Computed values

## Mo(110) surface covered by half a monolayer of oxygen on triply coordinated sites in a (2×1) pattern, reaction MoO2Cl2 → MoOCl2* + O*, lateral cell area: 1.12 nm²
optB88-vdW//r2SCAN+rVV10 results
remark: r2SCAN+rVV10 missed its lab check on barriers; a higher saddle may lie on the way
transition-state level, with the zero of energy at the separated reactants: -1.88 eV

## bare copper(111), reaction Ru(PhEt)(Et-chd) → Ru(PhEt)* + Et-chd* (Ru(PhEt)(Et-chd) = (1-ethyl-1,4-cyclohexadiene)(ethylbenzene)ruthenium) at a full inhibitor layer of pyridine (bound by pyridine → C5H4N* + ½ H2; 4.7 per nm²), lateral cell area: 1.48 nm²
optB88-vdW//r2SCAN+rVV10 results
remark: not checked against measurements; a surface atom is drawn up, over an unknown barrier; from a constrained structure, not a true saddle; its electronic state is in doubt
transition-state level, with the zero of energy at the separated reactants: 2.84 eV
E_a from the adsorbed state: 3.74 eV
E_TS(inhibited) − E_TS(uninhibited), each at its best site: 3.02 eV

## hydroxylated rutile SnO2(110), with 4.7 terminal OH and 4.7 bridging OH per nm², reaction O-[C3H9Si]* + MoO2Cl2 → O-MoOCl2(O[C3H9Si])* at a full inhibitor layer of (dimethylamino)trimethylsilane (bound by SiMe3(NMe2) + H* → SiC3H9* + C2H7N; 2.3 per nm²), less one molecule per cell,, 1.29 nm² cell
r2SCAN+rVV10 results
remark: not checked against measurements; a structure isn't fully relaxed; from a constrained structure, not a true saddle; sensitive to the slab's thickness
transition-state level, with the zero of energy at the separated reactants: 0.84 eV
E_a from the adsorbed state: 1.84 eV

## amorphous Al2O3 with 7.2 OH per nm², carrying the product of O-H* + Ru(EtCp)(dmpd) → O-Ru(EtCp)* + Hdmpd, reaction Ru(EtCp)* + H2 → RuH* + EtCpH, 1.11 nm² cell
rev-vdW-DF2//r2SCAN+rVV10 results
remark: not checked against measurements; from a constrained structure, not a true saddle; one patch of a glass that a learned potential made; the reference surface relaxed to a lower form; the slab has a lower form
transition-state level, with the zero of energy at the separated reactants: 0.68 eV

## amorphous Ta2O5 with 4.7 OH per nm², carrying the product of Ru(PhEt)(Et-chd) → RuC8H12* + C8H10* (and then C8H10 leaves to the gas), reaction Ru(Et-chd)* + H2 → RuH(Et-chd·H)*, lateral cell area: 1.27 nm²
optB88-vdW//r2SCAN+rVV10 results
remark: not checked against measurements; a barrierless path may exist; a lower path may exist; one patch of a glass that a learned potential made; the precursor's own reaction is doubtful; the slab has a lower form
transition-state level, with the zero of energy at the separated reactants: 0.64 eV
highest barrier measured from an on-path minimum: 0.94 eV

## bare rhodium(111), reaction MoO2Cl2 → MoOCl2* + O* at a full inhibitor layer of aniline (bound by aniline → C6H6N* + ½ H2; 3.0 per nm²), lateral cell area: 0.99 nm²
rev-vdW-DF2//r2SCAN+rVV10 results
remark: not checked against measurements; an unconfirmed saddle; its electronic state is in doubt; r2SCAN+rVV10's magnetism here may be an artefact
transition-state level, with the zero of energy at the separated reactants: 0.55 eV
E_a from the adsorbed state: 1.42 eV
E_TS(inhibited) − E_TS(uninhibited), each at its best site: 1.63 eV

## a-HfO₂ (6.7 OH/nm²), reaction Hf(NMe2)4 → HfC8H24N4(H)* (in which the surface's O-H bond parts, with what it took from the surface in brackets; Hf(NMe2)4 = tetrakis(dimethylamido)hafnium) at a full inhibitor layer of CF3C2H4SH (bound by CF3C2H4SH + OH* → C3H4SF3* + H2O; 3.3 per nm²), lateral cell area: 1.19 nm²
optB88-vdW//r2SCAN+rVV10 results
remark: not checked against measurements; from a constrained structure, not a true saddle; one patch of a glass that a learned potential made
transition-state level, with the zero of energy at the separated reactants: -0.76 eV
E_a from the adsorbed state: 0.30 eV

## bare Ru(0001), reaction Ru(tmm)(CO)3 → Ru(tmm)(CO)2* + CO* (Ru(tmm)(CO)3 = tricarbonyl(trimethylenemethane)ruthenium) at a full inhibitor layer of butyl(dimethylamino)dimethylsilane (bound by SiMe2(nBu)(NMe2) → SiC8H20N* + ½ H2; 1.9 per nm²), 1.57 nm² cell
rev-vdW-DF2//r2SCAN+rVV10 results
remark: not checked against measurements; the inhibitors move aside, over an unknown barrier; the top may be a constrained point on the way into the layer
transition-state level, with the zero of energy at the separated reactants: 0.08 eV
E_TS(inhibited) − E_TS(uninhibited), each at its best site: 3.42 eV

## TiN(111), with a full layer of O in the places of the next N, and H on one O in three, carrying the product of O-H* + CoCp(CO)2 → O-Co(CO)2* + CpH, reaction Co(CO)2* + H2 → Co(CO)(H2)* + CO, lateral cell area: 0.93 nm²
RPBE//r2SCAN+rVV10 results
remark: not checked against measurements; the precursor's own reaction is doubtful
transition-state level, with the zero of energy at the separated reactants: 1.22 eV
energy change of reaction from isolated reactants to adsorbed products: 1.13 eV
ΔE_rxn (separated reactants → separated products): 1.10 eV
reaction energy for desorption of the gaseous product: -0.03 eV

## a-SiO₂ (4.1 OH/nm²), reaction [C6H5O]* + Ru(tmm)(CO)3 → [C6H5O]Ru(tmm)(CO)2* + CO (Ru(tmm)(CO)3 = tricarbonyl(trimethylenemethane)ruthenium) at a full inhibitor layer of phenol (bound by phenol + OH* → C6H5O* + H2O; 4.1 per nm²), less one molecule per cell,, lateral cell area: 1.45 nm²
r2SCAN+rVV10 results
remark: not checked against measurements; from a constrained structure, not a true saddle; one patch of a glass that a learned potential made; the slab has a lower form
transition-state level, with the zero of energy at the separated reactants: 1.90 eV
E_a from the adsorbed state: 2.53 eV

## W(110) surface covered by half a monolayer of oxygen on triply coordinated sites in a (2×1) pattern, reaction MoCl5 → MoCl4* + Cl* at a full inhibitor layer of butanethiol (bound by BuSH → C4H9S* + ½ H2; 5.3 per nm²), lateral cell area: 1.70 nm²
r2SCAN+rVV10 results
remark: not checked against measurements; a higher saddle may lie on the way; an inhibitor lifts off the surface, over an unknown barrier; an unconfirmed saddle; includes a rearrangement of the surface; the inhibitors move aside, over an unknown barrier
transition-state level, with the zero of energy at the separated reactants: 0.61 eV

## a-Si₃N₄ slab terminated by NH₂ (4.3 nm⁻²) and NH (4.3 nm⁻²), reaction [C6H12BO2]* + Ru(tmm)(CO)3 → [C6H12BO2]Ru(tmm)(CO)2* + CO (Ru(tmm)(CO)3 = tricarbonyl(trimethylenemethane)ruthenium) at a full inhibitor layer of pinacolborane (bound by HBpin + H* → BC6H12O2* + H2; 1.7 per nm²), less one molecule per cell,, lateral cell area: 1.16 nm²
rev-vdW-DF2//r2SCAN+rVV10 results
remark: not checked against measurements; its edge-sharing tetrahedra may be unusually reactive; one patch of a glass that a learned potential made; the slab has a lower form
transition-state level, with the zero of energy at the separated reactants: 1.41 eV
E_a from the adsorbed state: 2.07 eV
energy change of reaction from isolated reactants to adsorbed products: 1.13 eV
ΔE_rxn (separated reactants → separated products): 1.27 eV

## bare cobalt(0001), reaction [C4H7O]* + Ru(tmm)(CO)3 → [C4H7O]Ru(tmm)(CO)2* + CO (Ru(tmm)(CO)3 = tricarbonyl(trimethylenemethane)ruthenium) at a full inhibitor layer of butanal (bound by butanal → C4H7O* + ½ H2; 6.1 per nm²), lateral cell area: 1.47 nm²
r2SCAN+rVV10 results
remark: not checked against measurements; from a constrained structure, not a true saddle
transition-state level, with the zero of energy at the separated reactants: 6.31 eV
E_a from the adsorbed state: 6.68 eV

## Cu₂O(100) with 5.6×10¹⁴ cm⁻² bridging OH (copper native oxide model), reaction O-[C6H11]* + Ru(EtCp)2 → O-Ru(EtCp)* + [C6H11]EtCp (Ru(EtCp)2 = bis(ethylcyclopentadienyl)ruthenium) at a full inhibitor layer of 3-hexyne (bound by hexyne + H* → C6H11*; 2.8 per nm²), less one molecule per cell,, lateral cell area: 1.43 nm²
rev-vdW-DF2//r2SCAN+rVV10 results
remark: not checked against measurements; from a constrained structure, not a true saddle
transition-state level, with the zero of energy at the separated reactants: 2.99 eV
E_a from the adsorbed state: 3.92 eV

## Si₀.₅Ge₀.₅(100) terminated with OH on the Si atom and H on the Ge atom of every dimer, on alternate sides of the row, reaction Ge-H* + Ru(tmm)(CO)3 → Ge-Ru(CO)3(tmm·H)* (Ru(tmm)(CO)3 = tricarbonyl(trimethylenemethane)ruthenium) at a full inhibitor layer of (dimethylamino)trimethylsilane (bound by SiMe3(NMe2) + H* → SiC3H9* + C2H7N; 3.3 per nm²), lateral cell area: 1.22 nm²
HSE06-D3(BJ)//r2SCAN+rVV10 results
remark: not checked against measurements; a structure isn't fully relaxed; from a constrained structure, not a true saddle; one random arrangement of the alloy
transition-state level, with the zero of energy at the separated reactants: 4.08 eV
E_a from the adsorbed state: 4.56 eV
E_TS(inhibited) − E_TS(uninhibited), each at its best site: 3.16 eV

## a-MoO₃ surface (4.1 OH nm⁻²) representing the native oxide of molybdenum, reaction O-H* + Ru(tmm)(CO)3 → O-Ru(CO)3(tmm·H)* (Ru(tmm)(CO)3 = tricarbonyl(trimethylenemethane)ruthenium) at a full inhibitor layer of ethanol (bound by EtOH + OH* → C2H5O* + H2O; 3.4 per nm²), less one molecule per cell,, lateral cell area: 1.46 nm²
r2SCAN+rVV10 results
remark: not checked against measurements; a higher saddle may lie on the way; a structure isn't fully relaxed; from a constrained structure, not a true saddle; one patch of a glass that a learned potential made
transition-state level, with the zero of energy at the separated reactants: 0.01 eV
E_a from the adsorbed state: 0.66 eV
E_TS(inhibited) − E_TS(uninhibited), each at its best site: -0.04 eV

## NH₂/H-terminated Si(100)-(2×1) (one of each per dimer, all NH₂ on the same side of the dimer row), reaction [C4H9S]* + Ru(EtCp)2 → EtCp* + [C4H9S]Ru(EtCp) (Ru(EtCp)2 = bis(ethylcyclopentadienyl)ruthenium) at a full inhibitor layer of butanethiol (bound by BuSH + NH2* → C4H9S* + NH3; 3.4 per nm²), lateral cell area: 1.18 nm²
r2SCAN+rVV10 results
remark: not checked against measurements; from a constrained structure, not a true saddle
transition-state level, with the zero of energy at the separated reactants: 4.41 eV
E_a from the adsorbed state: 5.10 eV

## disordered RuO2 layer on Ru(0001), with 3.8 OH per nm² (a model of ruthenium's native oxide), reaction O-H* + Ru(EtCp)2 → O-Ru(EtCp)* + EtCpH (Ru(EtCp)2 = bis(ethylcyclopentadienyl)ruthenium) at a full inhibitor layer of bis(dimethylamino)dimethylsilane (bound by SiMe2(NMe2)2 + H* → SiC4H12N* + C2H7N; 1.9 per nm²), 1.57 nm² cell
r2SCAN+rVV10 results
remark: not checked against measurements; a spectator ligand has slipped on or left its metal; one patch of a glass that a learned potential made
transition-state level, with the zero of energy at the separated reactants: 1.86 eV
E_a from the adsorbed state: 2.69 eV
E_TS(inhibited) − E_TS(uninhibited), each at its best site: 1.58 eV
energy change of reaction from isolated reactants to adsorbed products: 1.79 eV

## OH-terminated hexagonal La₂O₃(0001) at a coverage of 10.0 OH nm⁻², reaction [C6H6N]* + Ru(EtCp)2 → EtCp* + [C6H6N]Ru(EtCp) (Ru(EtCp)2 = bis(ethylcyclopentadienyl)ruthenium) at a full inhibitor layer of aniline (bound by aniline + OH* → C6H6N* + H2O; 3.3 per nm²), less one molecule per cell,, lateral cell area: 1.20 nm²
ωB97M-V//r2SCAN+rVV10 results
remark: not checked against measurements; from a constrained structure, not a true saddle; the constraint may raise the top; the slab has a lower form; the surface has many forms, and lower ones may exist; the true top may be higher
transition-state level, with the zero of energy at the separated reactants: 3.32 eV
E_a from the adsorbed state: 4.46 eV

## amorphous Si₂N₂O surface terminated with 1.7 NH₂, 3.4 OH and 3.4 NH groups per nm², reaction N-H* + Hf(OtBu)4 → N-Hf(OtBu)3* + tBuOH (Hf(OtBu)4 = tetrakis(tert-butoxo)hafnium), lateral cell area: 1.18 nm²
r2SCAN+rVV10 results
remark: this method missed its lab check on barriers; crowded by its periodic images; its edge-sharing tetrahedra may be unusually reactive; one patch of a glass that a learned potential made; the slab has a lower form
transition-state level, with the zero of energy at the separated reactants: -0.66 eV

## amorphous WO3 with 4.1 OH per nm² (a model of tungsten's native oxide), carrying the product of O-H* + Mo(MeCp)(CO)2(NO) → O-Mo(CO)2(NO)* + MeCpH, reaction Mo(CO)2(NO)* + H2 → Mo(CO)(NO)(H2)* + CO, lateral cell area: 1.46 nm²
optB88-vdW//r2SCAN+rVV10 results
remark: not checked against measurements; an approximate top, which may be no true saddle; one patch of a glass that a learned potential made; the precursor's own reaction is doubtful
transition-state level, with the zero of energy at the separated reactants: 1.11 eV

## wurtzite CoO(0001) with 5.7 bridging OH per nm² (a model of cobalt's native oxide), reaction O-[C3H9Si]* + HfCl4 → O-HfCl3* + [C3H9Si]Cl at a full inhibitor layer of (dimethylamino)trimethylsilane (bound by SiMe3(NMe2) + H* → SiC3H9* + C2H7N; 2.8 per nm²), 1.40 nm² cell
HSE06-D3(BJ)//r2SCAN+rVV10 results
remark: not checked against measurements
transition-state level, with the zero of energy at the separated reactants: 0.50 eV
E_a from the adsorbed state: 0.94 eV